## bixbyite In2O3 (Ia-3), Be on In's site, charge +1, spin 1, on the In site with 6 O at a mean 2.19 Å, about C1 symmetry, nucleus: In with 6 O at 2.12 to 2.27 Å, 2.23 Å from the atom with the most spin
HSE results
remark: a lower, rearranged state exists; the isotropic part lacks core polarization
principal ¹¹⁵In hyperfine coupling constant of smallest magnitude: -35.2 MHz
intermediate-magnitude principal value of the ¹¹⁵In hyperfine tensor: -36.3 MHz
¹¹⁵In hyperfine A-tensor eigenvalue with the largest absolute value: -39.5 MHz